Calculated properties

wurtzite aluminum nitride [P6_3mc], Zn-vacancy pair (Zn_Al–V_Al), charge 0, spin 1, about Cs symmetry, nucleus: N with 2 Al at 1.85 Å and 1 Zn at 1.98 Å, 3.51 Å from the atom with the most spin | DD-PBE0 on HSE06 geometries (remark: the ground state is unsure; may be spin-contaminated) | isotropic part of the nitrogen-14 hyperfine tensor: -10.2 MHz | axial part b of the ¹⁴N hyperfine interaction (A∥ = a_iso + 2b): -17.6 MHz | quadrupolar coupling constant CQ for nitrogen-14: 6.11 MHz | N↑ − N↓ in the atom's Voronoi cell: -0.783 electrons
short-circuited TiN(111)/Pca2_1-Hf0.5Zr0.5O2(001)/TiN(111) heterostructure with each electrode terminated by its Ti plane, 8 cation planes thick, ordered alloy, rock-salt TiN strained to fit the film, single domain, polarization counted from cubic fluorite, with Ge in place of all the outermost cations at its top interface, polarized away from the top interface | PBEsol on r²SCAN+rVV10 geometries (remark: not checked against measurements; an interface reacted; the film became distorted at an interface; the reference film became distorted at an interface) | shift in the top-electrode electron injection barrier, referenced to the stoichiometric interface: 1.31 eV
a-InGaZnO (In:Ga:Zn = 2:1:3), O atom (neighbours Zn at 2.01 Å (which has 4 O), In at 2.13 Å (5 O), In at 2.16 Å (5 O), In at 2.23 Å (5 O); 2.6 Å from the defect) at an O vacancy holding two H (charge 0; as two H on metals; the missing O was bonded to 3 In and 1 Zn; nearest metals In at 2.0 Å, In at 2.1 Å, Zn at 2.5 Å, In at 2.6 Å and Zn at 3.2 Å) | HSE06 on r²SCAN geometries (remark: such values missed their lab check; a learned potential made the glass) | ¹⁷O QCC (C_Q): -3.59 MHz | quadrupolar asymmetry: 0.31
polar Pca2₁ phase of Hf0.5Zr0.5O2 with 3.12 cat.% Be and compensating vacancies on 1.56% of O sites, clamped to the polar phase's (001) plane at 0% biaxial strain, in its own lowest orientation, one quasi-random Zr16Hf15BeO63 cell | DFT-PBEsol (remark: not checked against measurements) | ΔE vs. polar Pca21 film: 0.0 meV per formula unit
α-quartz SiO2 [P3221], Cd on Si's site, charge +1, spin 3/2, about C1 symmetry, nucleus: O with 2 Si at 1.61 to 1.63 Å, 5.04 Å from the atom with the most spin | r²SCAN on HSE06 geometries (remark: a lower, rearranged state exists) | ¹⁷O quadrupole coupling constant: -4.63 MHz | N↑ − N↓ in the atom's Voronoi cell: 0.120 electrons
Zn replacing Ti at the (113) twin boundary of C54-type TiSi2, 1.4 solute atoms per nm², with a the shortest axis and c the longest | DFT-PBEsol (remark: not checked against measurements) | segregation energy at the most favourable site relative to the corresponding bulk TiSi2 site, negative if bound: -1.64 eV
interstitial oxygen near the interfaces of SiO2 with the two polar faces of 4H-SiC (model 3), 5.6 Å into the 4H-SiC from interface 1, the Si face, (0001), of 4H-SiC against SiO2, bonded to 1 C + 2 Si at charge +2, bonded to 4 Si at charge -2 | DFT-HSE06 (remark: one site in one model; a charge may be bound only by the small cell; its depth differs with its charge; this method missed its lab check) | U_eff = E(q+1) + E(q−1) − 2E(q) at q = 0: 3.31 eV | U_eff = E(q+1) + E(q−1) − 2E(q) at q = -1: -1.83 eV
a-InGaZnO (In:Ga:Zn = 2:1:1), Ga atom (bonded to 4 O; 2.52 Å from the defect) at an O vacancy holding one H (charge -1; as H on metal; the missing O was bonded to 3 In and 1 Zn; nearest metals In at 1.8 Å, In at 2.1 Å, Zn at 2.2 Å, In at 2.3 Å and Ga at 3.2 Å) | DFT-r2SCAN (remark: not checked against measurements; a learned potential made the glass; it may ionize in a larger cell; metals trap two of the electrons, and in HSE06 such forms are almost never as stable as charge +1; without the cell's charged background, about 0.2 eV higher per unit of positive charge; with the core hole its sign may differ) | initial-state gallium 1s core-electron binding energy minus its mean value in the film without defects: 0.00 eV | initial-state Ga 1s core-level binding energy shift relative to the same atom in the defect-free structure: 0.01 eV
BF3/monoclinic HfO2(001) adsorption system, bare surface, coverage 0.95 per nm², intact | r²SCAN+rVV10 (remark: partly dissociated, with a bond stretched by over 18%; the surface is metastable, as it has a lower form; at best metastable, as a reacted form is lower in r2SCAN+rVV10; a bond of the surface opens) | min. d(F–Hf), adsorbate F to surface Hf: 2.08 Å | min. d(B–O), adsorbate B to surface O: 1.40 Å | largest Δr(B–F) upon adsorption: 0.257 Å
amorphous oxide of Ga and Zn in the atomic ratio 1:2, O atom (bonded to 1 Ga and 3 Zn at 1.87 to 2.11 Å), defect-free, quenched sample 6 | LAK on r²SCAN geometries (remark: such values missed their lab check; a learned potential made the glass) | ¹⁷O QCC (C_Q): 2.66 MHz
acetylacetone (enol) adsorbed on chlorinated α-Al2O3(0001), with 5.1 terminal Cl and 5.1 bridging OH per nm², coverage 0.73 per nm², intact | RPBE-D3//r²SCAN+rVV10 (remark: not checked against measurements) | E_ads (negative for stable adsorption): -0.75 eV
adsorbate-free Au(111), band of the rock of CH3 bonded to N (mixed with the antisymmetric N-C stretch of CH3 bonded to N; the 4th highest in wavenumber of 4 such; one mode per cell) at the reacting site after the step SiMe3(NMe2) → SiMe3* + NMe2*, 1.2 nm² cell | DFT-PBEsol (remark: not checked against measurements; the real surface's full reconstruction is left out; the product may have lower forms) | IR intensity per cell with the field normal to the surface: 0.0 km/mol
ordered Hf0.5Zr0.5O2 [P-1], Zn replacing Hf (Zn_Hf), an ordered alloy, in the growth that favours it most, with chemical potentials relative to the elements of -2.18 eV for Zn and -9.21 eV for Hf | r²SCAN with HSE06 band edges + a polaron self-interaction correction (remark: not checked against measurements) | formation energy (charge -1, Fermi level at VBM): 4.88 eV
interstitial O near the interface of monoclinic HfO2(001) on amorphous SiO2, 2.1 Å into the monoclinic HfO2 from interface 1, bonded to 1 O at charge +2, bonded to 1 Hf + 2 Si at charge -2 | HISS (remark: one site in one model; a metastable level in HSE06; includes a wider rearrangement of the stack; the defect moves or rebonds away from this site; not converged with the cell's size; the same calculation in HSE06 missed its lab check) | ε(0/-1) − E_VBM (monoclinic HfO2): 3.25 eV | ε(-1/-2) − E_VBM (monoclinic HfO2): 2.46 eV
acetic acid adsorbed on bare Ni(100), coverage 1.04 per nm², intact | rev-vdW-DF2 (remark: the same calculation in r2SCAN+rVV10 missed its lab check) | E_ads (negative for stable adsorption): -0.83 eV
TiC (titanium carbide) [Fm-3m], (210) facet, 15.5 Å slab, with a stepped cut in a cell of 4.33 × 9.68 Å, on one of the slab's two faces, for the C atom 1.01 Å below the outermost atom | DFT-r2SCAN (remark: may depend on the slab's thickness) | net Bader charge: -1.76 e | d_min(C-Ti): 1.955 Å
β-Si3N4(0001) with 6.0 NH2 and 6.0 NH per nm², band of the Si-N stretch of NH bonded to Hf and Si (one mode per cell) at the reacting site after the step N-H* + Hf(MeCp)2Me(OMe) → N-Hf(MeCp)2(OMe)* + CH4, 1.5 nm² cell | rev-vdW-DF2 (remark: not checked against measurements; the product may have lower forms) | IR intensity per cell with the field normal to the surface: 140 km/mol
short-circuited RuO2(100)/Pca2_1-ZrO2(001)/RuO2(100) heterostructure with each electrode terminated by its O plane, 8 cation planes thick, rutile RuO2 strained to fit the film, abrupt single-domain model, polarization counted from cubic fluorite, polarized from bottom to top, with one O moved from the film's outermost layer into the electrode at the bottom interface, one per 80 Å², neutral cell | spin-polarized r²SCAN+rVV10 on geometries relaxed without spin (remark: the same calculation in r2SCAN+rVV10 missed its lab check; an electrode reconstructed; an energy is sensitive to spin; includes a change in the film far from the defect; the film's middle turned into the tetragonal phase) | film-to-electrode O transfer energy ΔE: 5.12 eV
Hf (hafnium) [P6_3/mmc], In impurity | PBEsol on r²SCAN geometries (remark: the same calculation in r2SCAN missed its lab check on differences between solutes) | activation energy for vacancy-mediated diffusion at equilibrium, referenced to the most stable site: 3.24 eV
O vacancy near the amorphous HfO2/amorphous Al2O3 interface, 1.9 Å into the amorphous HfO2 from interface 1, total charge +2, reaction: H in the O vacancy + H on a nearby anion → the vacancy + H2 | HISS (remark: one path at one site in one model; the vacancy has moved by the end; the reactants have a lower arrangement; not checked against measurements) | total-energy change from initial to final state: -1.91 eV
fifth transition state in the aqueous oxidation of the Ge-Si bond of Ge(SiH3)2(OH)-SiH3 (a cluster model of SiGe) by H2O2 with F⁻, 3 further explicit waters, etchant at 1 mol/L, its parts already together, multistep oxidation; at this point: Ge-O forms, O-O breaks and 3 H transfers | ωB97M-V/SMD//B3LYP-D4 | Wiberg bond index (WBI) for the Ge-Si bond to the departing group: 0.30 | IAO atomic charge at the Ge centre: 0.09 e | IAO-derived partial atomic charge on the Si being displaced: 0.88 e | Wiberg bond index (WBI) for the incipient Ge–O bond: 0.14
a-InGaZnO (In:Ga:Zn = 2:1:2), O atom (bonded to 1 In, 1 Ga and 2 Zn at 1.89 to 2.46 Å), defect-free, quenched sample 6 | r²SCAN with semicore states (remark: such values missed their lab check; a learned potential made the glass) | ¹⁷O QCC (C_Q): -2.20 MHz
ordered Ga0.5Al0.5Sb [P-4m2], Cl replacing Sb (Cl_Sb), an ordered alloy | r²SCAN+rVV10 | number of singly occupied orbitals in the +2 charge state: 0.0 | number of singly occupied orbitals in the 0 charge state: 0.0 | number of singly occupied orbitals in the -1 charge state: 1 | Cl site-projected magnetic moment inside the PAW augmentation sphere, defect charge -1: 0.01 Bohr magnetons
Co(EtCp)2 adsorbed on Si-terminated CoSi2(111) precovered with 16.1 Si per nm², 1.49 nm² cell | rev-vdW-DF2 | total net Bader charge summed over the adsorbate atoms: -0.12 e | adsorption-induced work function change: -1.14 eV | maximum harmonic vibrational wavenumber of the adsorbate: 3149 cm-1
amorphous Ga-Zn oxide (Ga:Zn = 2:1), O atom (bonded to 2 Ga and 1 Zn at 1.81 to 1.97 Å), defect-free, quenched sample 7 | r²SCAN with semicore states (remark: such values missed their lab check; a learned potential made the glass) | ¹⁷O QCC (C_Q): 5.81 MHz
Al3Zr (zirconium trialuminide) [I4/mmm], D023 structure | RPBE on rescaled r²SCAN geometries (remark: not checked against measurements) | ballistic conductance per cross-sectional area of the bulk crystal for [1-10] transport at 300 K: 0.422 ×10¹⁵ S/m²
P42/nmc tetragonal ZrO2, Sc on 12.5% of cation sites, compensating O vacancies on 3.12% of O sites, clamped to the polar phase's (111) plane at 0% biaxial strain, in its own lowest orientation, one quasi-random Zr28Sc4O62 cell | r²SCAN+rVV10 | average Z*_Born(Sc): 3.96 e | average Z*_Born(Zr): 5.40 e | average Z*_Born(O): -2.69 e
anatase TiO2 (101) (bulk I41/amd, free-standing slab, 6 cation layers), 2×1 cell, bare, doped with 2 Al for Ti and 1 O vacancy per 39 Å² cell, dopants in the outermost cation layer | r²SCAN+rVV10 (remark: not checked against measurements) | average ECN of Al: 4.4 | mean aluminum bond length ⟨d⟩: 1.829 Å | average Bader charge on the aluminum atoms: 2.49 e | smallest aluminum–aluminum spacing: 2.71 Å | separation of the closest Al–V_O pair: 2.20 Å | mean Δ(bond vector) far from dopants: 0.01 Å
a-InGaZnO (In:Ga:Zn = 4:1:1), Ga atom (bonded to 4 O; 3.55 Å from the defect) at an O vacancy holding one H (charge -1; as H on metal; the missing O was bonded to 2 In, 1 Ga and 1 Zn; nearest metals Zn at 2.0 Å, In at 2.2 Å, In at 2.3 Å, Ga at 2.5 Å and Ga at 3.3 Å) | LAK on r²SCAN geometries (remark: such values missed their lab check; a learned potential made the glass; it may ionize in a larger cell; metals trap two of the electrons, and in HSE06 such forms are almost never as stable as charge +1) | nuclear quadrupole coupling constant C_Q of ⁷¹Ga: 11.5 MHz
Al3Ni2 [P-3m1], vacancy-mediated In diffusion, on Al's site, paired with a vacancy of Al | RPBE on r²SCAN geometries (remark: not checked against measurements; the host rearranges differently round the pair and the lone vacancy; in the lowest pair an atom of Ni has filled the Al vacancy and left its own site empty) | binding energy of the solute–vacancy pair (positive values mean binding): 0.41 eV
P42/nmc tetragonal Hf0.5Zr0.5O2, Mg on 6.25% of cation sites, compensating O vacancies on 3.12% of O sites, clamped to the polar phase's (111) plane at -2% biaxial strain, in its own lowest orientation, one quasi-random Hf15Zr15Mg2O62 cell | r²SCAN+rVV10 (remark: this method missed its lab check; the tetragonal cell is distorted, and is tetragonal only on average) | ΔE vs. polar Pca21 film: -14.7 meV per formula unit
gas-phase conversion of Sc(N(CH3)2)3 to Sc(N(CH3)2)2(SiH3) by SiH4 with elimination of HN(CH3)2 | PW6B95-D3(BJ)//ωB97X-D3(BJ) (remark: not checked against measurements; the saddle lies below the separated products) | activation enthalpy ΔH‡ at 298 K for the singlet pathway from isolated reactants: 41.6 kJ mol⁻¹